DFT results

Within r2SCAN+rVV10, GaSeBr (space group No. 62) is found to have a holes' distance to the next band at their edge of 0.01 eV, an electrons' least distance to the next band, among the states near their edge of 0.41 eV, a holes' least distance to the next band, among the states near their edge of 0.00 eV and a mean electron mass within the layers of 0.28 mₑ.
Within r2SCAN, Lu$_{2}$O$_{2}$ICl (space group No. 99) is found to have a holes' distance to the next band at their edge of 1.27 eV, an electrons' least distance to the next band, among the states near their edge of 0.78 eV, a holes' least distance to the next band, among the states near their edge of 1.09 eV and a mean hole mass within the layers in r2SCAN of 0.47 mₑ.